Computed values

We ran PBEsol on r2SCAN geometries on a recoiling Ga atom in GaN (gallium mononitride) (P6_3mc) (wurtzite, coordinated by 4 N, 192-atom supercell at 0 K, recoil direction about 3° from [11-20] and 33° from the direction to a bonded neighbor, impact parameter 0.2 Å with the Ga atom 3.2 Å ahead, single trajectory at a recoil energy of 74 eV) (remark: not checked against measurements; the pseudopotentials are a few % off in the closest collision) and found that its trajectory maximum of E_pot − E_pot(perfect crystal) is 46.53 eV.